Simulation summary

1. Zr₂Se₃S₃ in Pm, No. 6, temperature: 300, bands: hse06, doping: 19: r2SCAN's bands fitted to HSE06's (without spin-orbit coupling) input band gap at the HSE06 level (below zero for overlapping bands) 1.12 eV